{"compound": "P solute atom in the [001]-tilt Σ5 (210) symmetric grain boundary of bcc Mo", "system": "one solute per 0.89 nm² of GB, occupying the Mo site that is most compressed", "method": "r2SCAN", "remark": "this method missed its lab check", "energy change on moving the solute from a substitutional site in bulk Mo to the segregation site [eV]": -0.85}